crystal, system, functional, remark, Mo–H bond length [Å], min. Mo-Mo bond distance [Å], d_max(Mo–Mo) [Å], length of the Mo-Si bond to the adsorbed species [Å]
bare (110)-oriented molybdenum surface, "surface Mo atom (bonded to H and 10 Mo, and to Si of the adsorbate; level with the adsorbate-free surface's top heavy atom; one of 2 alike) beside reacted SiH2(NEt2)2 (split into C8H21N2Si (on Mo) and H (on Mo)), coverage 0.65 per nm²", r2SCAN+rVV10, other products may be lower, 1.81, 2.67, 3.16, 2.51